DFT results

According to PBEsol (partly with r2SCAN force constants) + T-matrix and Boltzmann transport, La on Si's site in 3C-SiC (space group F-43m) (charge -1, no free-carrier scattering, 1e20 defects/cm³) (remark: the same calculation in r2SCAN missed its lab check on dopants that give free carriers; the defect's scattering is probably a little low; from a small supercell, whose images affect the defect strongly) has a mean phonon-defect scattering rate at 2 THz (force-constant perturbation only) of 0.87 ns⁻¹, a mean phonon-defect scattering rate at 3 THz (force-constant perturbation only) of 6.3 ns⁻¹, a mean phonon-defect scattering rate at 4 THz (force-constant perturbation only) of 43 ns⁻¹, a mean phonon-defect scattering rate at 6 THz (force-constant perturbation only) of 290 ns⁻¹, a mean phonon-defect scattering rate at 8 THz (force-constant perturbation only) of 130 ns⁻¹ and a mean phonon-defect scattering rate at 12 THz (force-constant perturbation only) of 47 ns⁻¹.

At the HSE06 (partly with r2SCAN force constants) + T-matrix and Boltzmann transport level, Ti on B's site in cubic BAs (space group F-43m) (neutral, 1 unpaired electron, Ti relaxed off the site, like an interstitial beside a vacancy, 1e20 defects/cm³) (remark: the same calculation in r2SCAN missed its lab check; leaves out scattering by the defect's spin or reorientation; rough, as its electronic state depends on the k-points) shows a mean phonon-defect scattering rate at 1.5 THz (force-constant perturbation only) of 2.5 ns⁻¹, a mean phonon-defect scattering rate at 2 THz (force-constant perturbation only) of 16 ns⁻¹, a mean phonon-defect scattering rate at 3 THz (force-constant perturbation only) of 190 ns⁻¹, a mean phonon-defect scattering rate at 4 THz (force-constant perturbation only) of 140 ns⁻¹, a mean phonon-defect scattering rate at 6 THz (force-constant perturbation only) of 150 ns⁻¹ and a mean phonon-defect scattering rate at 8 THz (force-constant perturbation only) of 130 ns⁻¹.

According to r2SCAN + T-matrix and Boltzmann transport, a lanthanum atom occupying a zinc lattice site in ZnO (net charge +1 per defect, number density 1 x 10^20/cm^3, scattering by free charge carriers excluded) (remark: this method missed its lab check on dopants that give free carriers; the defect's scattering is probably a little low) has a mean phonon-defect scattering rate at 1.5 THz (force-constant perturbation only) of 25 ns⁻¹, a mean phonon-defect scattering rate at 2 THz (force-constant perturbation only) of 130 ns⁻¹, a mean phonon-defect scattering rate at 3 THz (force-constant perturbation only) of 58 ns⁻¹ and a mean phonon-defect scattering rate at 4 THz (force-constant perturbation only) of 35 ns⁻¹.

At the PBEsol (partly with r2SCAN force constants) + T-matrix and Boltzmann transport level, Sn on Ge's site in zinc-blende GeSi (space group F-43m) (ordered model, neutral, 1e20 defects/cm³) (remark: the same calculation in r2SCAN missed its lab check; the real, disordered material conducts heat much less well) shows a mean phonon-defect scattering rate at 0.5 THz (force-constant perturbation only) of 0.00088 ns⁻¹, a mean phonon-defect scattering rate at 1 THz (force-constant perturbation only) of 0.014 ns⁻¹, a mean phonon-defect scattering rate at 1.5 THz (force-constant perturbation only) of 0.097 ns⁻¹, a mean phonon-defect scattering rate at 2 THz (force-constant perturbation only) of 1.0 ns⁻¹, a mean phonon-defect scattering rate at 3 THz (force-constant perturbation only) of 17 ns⁻¹ and a mean phonon-defect scattering rate at 4 THz (force-constant perturbation only) of 11 ns⁻¹.